Simulation summary

[Co(NH3)2(H2O)4]2+ cation in aqueous media, spin-3/2 octahedral complex by B3LYP-D4/C-PCM with no outer waters -> O–H bond length of the H with the most positive partial charge 0.971 angstrom, zero-point energy (ZPE) 456.5 kJ/mol, co-ordination number of the cobalt centre 6
decomposition of C2H5* to CH3* + CH2* on the Si-terminated (10-11) facet of hexagonal-phase MoSi2 by harmonic transition-state theory on RPBE//rev-vdW-DF2 -> log10 of the forward rate constant in s⁻¹ at 200 °C -8.7, log10 of the forward rate constant in s⁻¹ at 300 °C -4.9, log10 of the forward rate constant in s⁻¹ at 400 °C -2.2, base-10 logarithm of the per-site reverse rate constant in s⁻¹ at 300 °C and unit coverages -7.0
Si(100)-(2×1) with H-Si-Si-H surface dimers (one H per dimer atom), reaction Si-H* + Hf(NMe2)4 → Si-NMe2* + HfH(NMe2)3 (Hf(NMe2)4 = tetrakis(dimethylamido)hafnium) at a full inhibitor layer of butylphosphonic acid (bound by BuPO3H2 + H* → PC4H10O3* + H2; 5.1 per nm²), 1.18 nm² surface unit cell, gas-phase pressure of 10 Pa by transition-state theory on HSE06-D3(BJ)//r²SCAN+rVV10 (remark: not checked against measurements; a surface atom is drawn up, over an unknown barrier; from a constrained structure, not a true saddle; other bonds change too; with estimated vibrations) -> log10 of the first-order rate constant for reaction of the adsorbed species, in s⁻¹, at 250 °C -51.1
monoclinic ZrO2 (P21/c), interstitial O next to interstitial O, charge +1, spin 1/2, about C1 symmetry, nucleus: O with 3 Zr at 2.06 to 2.14 Å and 1 O at 2.28 Å, 2.28 Å from the atom with the most spin by DD-PBE0 on HSE06 geometries -> ¹⁷O isotropic hyperfine coupling constant -22.2 MHz, ¹⁷O anisotropic HFCC A_aniso (A∥ = A_iso + 2A_aniso) -18.5 MHz, CQ(¹⁷O) 1.12 MHz, net spin within the atom's Voronoi cell 0.107 electrons
single Ar atom on freestanding graphene with one C monovacancy, physisorbed by RPBE-D3(0) on r²SCAN+rVV10 geometries -> magnetic moment from the integrated net spin density 1.96 μB
a-InGaZnO4 cooled at a rate of 270 × 10¹² K/s, O atom (bonded to 2 Ga and 1 Zn; 3.10 Å from the defect) at interstitial H (charge +1; as a hydroxyl; nearest metals Ga at 2.3 Å, Zn at 2.5 Å, Zn at 2.7 Å, In at 2.8 Å and In at 3.5 Å) by HSE06 on r²SCAN geometries (remark: such values missed their lab check; a learned potential made the glass; includes a lasting rearrangement of the glass) -> electric quadrupole coupling constant C_Q of the O-17 nucleus 5.20 MHz
Ru(0001), with a quarter layer of O in hcp hollows (2×2), C atom (in C6H5S; bonded to H and 2 C, and to Ru of the surface; C-C 1.44 to 1.45 Å, C-surface Ru 2.20 Å; one of 3 alike) of reacted PhSH (split into C6H5S (on O and Ru) and H (on Ru)), coverage 0.99 per nm² by RPBE ΔSCF on r²SCAN+rVV10 geometries (remark: not checked against measurements; other products may be lower) -> core-level C 1s binding-energy shift (relative to C bonded to H and 2 C in gaseous PhSH, 1.39 and 1.39 Å from its heavy neighbours, after adding the adsorbate-free surface's work function) -1.30 eV
non-crystalline In–Ga–Zn oxide with [In]:[Ga]:[Zn] = 4:1:1, O atom (bonded to 4 In; 3.18 Å from the defect) at an O vacancy holding two H (charge +2; as one H on metal and a hydroxyl; the missing O was bonded to 4 In; nearest metals In at 2.1 Å, In at 2.2 Å, In at 2.3 Å, In at 2.7 Å and In at 3.6 Å) by HSE06 on r²SCAN geometries (remark: such values missed their lab check; a learned potential made the glass; includes a lasting rearrangement of the glass) -> electric quadrupole coupling constant C_Q of the O-17 nucleus -2.63 MHz
TiHCl + H⁺ + 2e⁻ channel in the electron ionization of gas-phase TiH2Cl by CCSD(T)//ωB97X-D3(BJ) (remark: not checked against measurements) -> minimum energy thermochemically required for the reaction at 0 K 16.22 eV
B2H6/Ge(100) adsorption system, bare p(2×2) substrate with buckled dimers, coverage 0.78 per nm², reacted: 1 of its B on 1 Ge, 1 of its H on 1 Ge, rearranged, and in the adsorbate 1 B-H bond opened by r²SCAN+rVV10 (remark: this method missed its lab check; other products may be lower) -> E_ads for reactive adsorption from the gas phase (negative if exothermic) -0.68 eV
F-doped In2O3 (Ia-3, 4.17% of O sites substituted, 1.9×10²¹ cm⁻³), neutral dopants in a periodic supercell, undoped r2SCAN lattice parameters, without SOC by HSE06 on r²SCAN geometries (remark: not checked against measurements) -> Fermi energy above the conduction band edge for jellium doping of the pure host to the same electron density 1.774 eV
Hf0.5Zr0.5O2 with the tetragonal P42/nmc structure, lattice-matched to the polar phase's (101) plane under -1% biaxial strain, own minimum-energy orientation, cation disorder from a single Hf16Zr16O64 SQS by PBEsol (remark: not checked against measurements) -> average high-frequency dielectric constant ε∞ 5.38
non-crystalline In–Ga–Zn oxide with [In]:[Ga]:[Zn] = 10:1:1, In atom (neighbours O at 2.08, 2.11, 2.21, 2.23 and 2.43 Å; H at 1.87 Å; nearest metal In at 3.11 Å; 1.87 Å from the defect) at interstitial H (charge -1; as H on metal; nearest metals In at 1.9 Å, In at 2.2 Å, In at 2.6 Å, In at 3.2 Å and In at 3.3 Å) by r²SCAN ΔSCF (remark: not checked against measurements; a learned potential made the glass; usually not the lowest form at this charge; without the cell's charged background, about 0.2 eV higher per unit of positive charge) -> In 3d binding energy relative to the average for indium in the defect-free film -0.18 eV
polar o-phase (Pca21) HfO2 (110) film with 8 layers of metal ions and vacuum on both sides, polar axis along c, clean surfaces by HSE06 on r²SCAN+rVV10 geometries (remark: not checked against measurements; the k-mesh can miss a band edge) -> mean electron affinity χ of the two faces, referenced to the bulk conduction band minimum 0.74 eV
Cu2O(100) with 5.6 bridging OH per nm² (a model of copper's native oxide), reaction [C2H5O]* + Ru(EtCp)2 → EtCp* + [C2H5O]Ru(EtCp) (Ru(EtCp)2 = bis(ethylcyclopentadienyl)ruthenium) at a full inhibitor layer of ethanol (bound by EtOH + OH* → C2H5O* + H2O; 5.6 per nm²), 1.43 nm² cell, gas at 10 Pa by transition-state theory on rev-vdW-DF2//r²SCAN+rVV10 (remark: not checked against measurements; from a constrained structure, not a true saddle; with estimated vibrations) -> kB T² d ln k/dT for the reaction from the adsorbed state at 250 °C 5.77 eV, log10 of the first-order rate constant for reaction of the adsorbed species, in s⁻¹, at 250 °C -41.6, base-10 logarithm of the reactive sticking coefficient, 250 °C -56.2
F-terminated Si0.5Ge0.5(100)-(2×1) surface with one F per dimer atom, etch step (*Ge)(*GeF)(*Si)SiF + F(g) → (*Ge)(*Si)SiF2 + *GeF• (F• breaking the Si-Ge dimer bond, from the Si side), 1.22 nm² cell, Si site starting with bonds of 1.59 Å to F, 2.36 Å to another Si, and 2.39 and 2.47 Å to Ge by r²SCAN+rVV10 (remark: one random arrangement of the alloy) -> new silicon–fluorine bond length in the product 1.60 angstrom
C-doped Σ5 (210)[001] symmetric tilt grain boundary in fcc Ir, interstitial solute, areal density 6.05 nm⁻² by LAK + Landauer transport (remark: the same calculation in r2SCAN missed its lab check on pure metals' clean boundaries; the solute changed the boundary's structure; may not be converged) -> segregation-induced change in GB specific resistance 0.492 fΩ m², AR 0.976 fΩ m², mean probability of electron backscattering at the interface 66.4 %, ballistic Landauer conductance per unit area 0.6796 ×10¹⁵ S/m²
reaction Ti(C6H6)2* → Ti(cyclo[CCHCHCHCHCH])(C6H6)* + H* on Si-terminated C49-TiSi2(021) (axes a < c < b) by optB88-vdW//rev-vdW-DF2 (remark: this method puts whole depositions too far uphill) -> ΔrE for separately adsorbed species -1.35 eV
amorphous In-Ga oxide (In:Ga = 2:1), In atom (neighbours O at 2.06, 2.09, 2.17, 2.17 and 2.46 Å; nearest metal Ga at 3.11 Å; 3.68 Å from the defect) at an O vacancy holding one H (charge 0; as H on metal; the missing O was bonded to 2 In and 1 Ga; nearest metals In at 1.9 Å, In at 2.0 Å, Ga at 2.7 Å, In at 3.4 Å and In at 3.6 Å) by HSE06 on r²SCAN geometries (remark: not checked against measurements; a learned potential made the glass; it may ionize in a larger cell; this method's Ga and In couplings were 30 to 70% too small in two measured radicals; the isotropic part lacks core polarization; this form is never the stable one in HSE06) -> isotropic hyperfine parameter a for In-115 257 MHz, ¹¹⁵In A-tensor principal value (smallest by absolute value) 230 MHz, intermediate-magnitude principal value of the ¹¹⁵In hyperfine tensor 235 MHz, ¹¹⁵In hyperfine coupling tensor principal component (largest in magnitude) 306 MHz
CH3C(C)NCHC* + O* -> CH2C(C)NCHC* + OH* on Ni (111) by harmonic transition-state theory on rev-vdW-DF2 (remark: this method missed its lab check on barriers) -> log10 of the forward rate constant in s⁻¹ at 200 °C, per site at unit coverages 0.4, log10 of the forward rate constant in s⁻¹ at 300 °C, per site at unit coverages 2.4, log10 of the forward rate constant in s⁻¹ at 400 °C, per site at unit coverages 3.8, base-10 logarithm of the per-site reverse rate constant in s⁻¹ at 300 °C and unit coverages 9.6
amorphous SiO2 with 4.1 OH per nm², carrying the product of O-H* + RuCpEt(CO)2 → O-Ru(C5H5)(CO)2* + C2H6, reaction Ru(C5H5)(CO)2* + H2 → RuH(CO)2* + CpH, 1.45 nm² surface unit cell, gas-phase pressure of 10 Pa by transition-state theory on r²SCAN+rVV10 (remark: not checked against measurements; one patch of a glass that a learned potential made; other bonds change too; the precursor's own reaction is doubtful; the slab has a lower form; with estimated vibrations) -> log10 of the net turnover frequency in s⁻¹ at 150 °C, neglecting competing reactions -18.7, log10 of the net turnover frequency in s⁻¹ at 250 °C, neglecting competing reactions -14.4, log10 of the net turnover frequency in s⁻¹ at 350 °C, neglecting competing reactions -11.5, log10 of the net turnover frequency in s⁻¹ at 450 °C, neglecting competing reactions -9.3
Ca-doped antipolar orthorhombic Pbca HfO2 with 3.12% Ca on the cation sites and 1.56% charge-compensating O vacancies on the O sites, lattice-matched to the polar phase's (001) plane under -3% biaxial strain, own minimum-energy orientation, cation disorder from a single Hf31CaO63 SQS by r²SCAN+rVV10 -> mean Ca charge state from Bader partitioning, positive for electron loss 1.57 e, mean Hf charge state from Bader partitioning, positive for electron loss 2.72 e, mean O charge state from Bader partitioning, positive for electron loss -1.36 e
wet-etch step in which H3PO4 in water breaks the Si-O bond of the SiO2 cluster model Si(OH)3-OSiF3, 3 extra explicit H2O, [etchant] = 1 M, associative pathway by ωB97M-V/C-PCM//B3LYP-D4 (remark: this method missed its lab check; the change with temperature is unreliable) -> base-10 logarithm of the per-bond Eyring rate in s⁻¹ at 80 °C and an etchant concentration of 1 mol L⁻¹ 1.0, base-10 logarithm of the per-bond Eyring rate in s⁻¹ at 160 °C and an etchant concentration of 1 mol L⁻¹ 1.1
amorphous Si3N4 with 4.3 NH2 and 4.3 NH per nm², RuO4 adsorbed on a full inhibitor layer of butylamine (bound by BuNH2 → C4H11N*; 1.7 per nm²), 1.16 nm² cell, gas at 10 Pa by transition-state theory on HSE06-D3(BJ)//r²SCAN+rVV10 (remark: not checked against measurements; one patch of a glass that a learned potential made; the adsorbed precursor is ionized, so this holds only at about one per cell; the slab has a lower form; with estimated vibrations) -> log₁₀ of the equilibrium fractional surface coverage of the undissociated molecule at 250 °C, reactions excluded -1.8